First-principles data

crystal  theory  nearest-neighbour distance to Se at the preferred adsorption site [Å]  h$_{ad}$ at the global-minimum site (zero at the clean surface's outermost atom) [Å]  net Bader charge at the lowest-energy adsorption site [e]  absolute Hirshfeld spin moment of the adatom at its most stable site [μ_B]
isolated Si adatom on single-layer WSe$_{2}$  r²SCAN+rVV10  2.36  2.33  0.27  1.36